Calculated properties

According to DFT-LDA, monoclinic ordered NiSi0.25Ge0.75 (space group P2_1/m, #11) (+1.6% biaxial strain in the (010) plane) has a distance from nickel to the furthest atom in its first coordination sphere of 2.813 Å and a strain perpendicular to the (010) plane of -2.428 %.
At the r2SCAN meta-GGA level, orthorhombic Co3Ni2Si10 (space group Immm, #71) (+1% biaxial strain in the (001) plane) shows a distance from nickel to the furthest atom in its first coordination sphere of 2.359 Å and a strain perpendicular to the (001) plane of -0.797 %.
At the DFT (PBE) level, orthorhombic nickel germanide (space group Pnma, #62) (-0.75% biaxial strain in the (001) plane) shows a distance from nickel to the furthest atom in its first coordination sphere of 2.842 Å and a strain perpendicular to the (001) plane of 0.802 %.
According to DFT (PBE), orthorhombic CoFeNiPt (space group Pmmm, #47) has a distance from nickel to the furthest atom in its first coordination sphere of 2.616 Å.
At the DFT (PBEsol) level, orthorhombic Fe2MnNi3 (space group Pmmm, #47) shows a distance from nickel to the furthest atom in its first coordination sphere of 2.488 Å.
At the DFT (PBEsol) level, orthorhombic Fe2Ni5Pt (space group Pmm2, #25) (+3% uniaxial strain along [001]) shows a distance from nickel to the furthest atom in its first coordination sphere of 2.603 Å and a mean lateral strain ε_lat of -1.022 %.
According to DFT (PBE), orthorhombic Fe2Ni3Pd2Ru (space group Pmm2, #25) (+1.5% biaxial strain in the (010) plane) has a distance from nickel to the furthest atom in its first coordination sphere of 2.662 Å and a strain perpendicular to the (010) plane of -1.611 %.
At the DFT (PBEsol) level, orthorhombic Ag3Ni3Sn2 (space group Pmm2, #25) (+0.5% biaxial strain in the (010) plane) shows a distance from nickel to the furthest atom in its first coordination sphere of 3.000 Å and a strain perpendicular to the (010) plane of -0.613 %.
According to DFT (PBEsol), orthorhombic GeNi3Si (space group Cmcm, #63) has a distance from nickel to the furthest atom in its first coordination sphere of 2.622 Å.
According to DFT (PBE), orthorhombic Co3NiSi8 (space group Cmmm, #65) (at 8 GPa) has a distance from nickel to the furthest atom in its first coordination sphere of 2.319 Å and a ΔV/V_0 of -4.083 %.
At the DFT (PBEsol) level, monoclinic CoNiSi4 (space group C2/m, #12) (-1.2% uniaxial strain along [100]) shows a distance from nickel to the furthest atom in its first coordination sphere of 2.338 Å and a mean lateral strain ε_lat of 0.332 %.
At the DFT (PBE) level, orthorhombic Co3Fe2Ni3 (space group Pmmm, #47) (+3% biaxial strain in the (001) plane) shows a distance from nickel to the furthest atom in its first coordination sphere of 2.572 Å and a strain perpendicular to the (001) plane of -3.398 %.
According to DFT (PBEsol), orthorhombic NiPt3Si4 (space group Cmc2_1, #36) (-3% biaxial strain in the (001) plane) has a distance from nickel to the furthest atom in its first coordination sphere of 2.916 Å and a strain perpendicular to the (001) plane of 3.036 %.
According to DFT (PBE), monoclinic ordered PtNiGe0.5Si1.5 (space group Pm, #6) (+1.6% biaxial strain in the (100) plane) has a distance from nickel to the furthest atom in its first coordination sphere of 3.077 Å and a strain perpendicular to the (100) plane of -1.500 %.
At the DFT (PBEsol) level, monoclinic Co2Ge4NiPd (space group Pm, #6) (-1% uniaxial strain along [010]) shows a distance from nickel to the furthest atom in its first coordination sphere of 2.864 Å and a mean lateral strain ε_lat of 0.416 %.
According to DFT (PBE), monoclinic Cu5Ni3 (space group P2/m, #10) (-1.5% biaxial strain in the (010) plane) has a distance from nickel to the furthest atom in its first coordination sphere of 2.568 Å and a strain perpendicular to the (010) plane of 1.544 %.